Simulation summary

| crystal | space group | system | measured | theory | WF [eV] |
|---|---|---|---|---|---|
| tetragonal Pd2In3 (100) | P4/mbm | slab thickness = 3.6 Å | - | HSE | 4.25 |
| tetragonal FeCoNi3 (100) | I4mm | slab thickness = 4.9 Å | - | GGA-PBEsol | 4.55 |
| TiZnGa | - | slab cut parallel to the (11-20) plane, thickness t ≈ 8 Å | - | vdW-DF2 | 4.83 |
| rock-salt InAs | Fm-3m | (110) surface, 4.0 Å film | InAs (F-43m): work function 4.9 eV (single crystal, (110) face, cleaved facet) | HSE | 4.61 |
| HfAsP | P4/nmm | (100) surface, 10.7 Å film | - | GGA-PBEsol | 4.32 |
| hexagonal MgCu2 (10-10) | P6_3/mmc | slab thickness = 12.8 Å | - | MS-PBEl | 3.71 |
| hexagonal scandium monoselenide (ScSe) | P-6m2 | (11-20) surface, slab thickness = 16.3 Å | - | r2SCAN+rVV10 | 3.34 |
| tetragonal Pd2CuIn (100) | I4/mmm | slab thickness = 6.1 Å | - | GGA-PBEsol | 4.52 |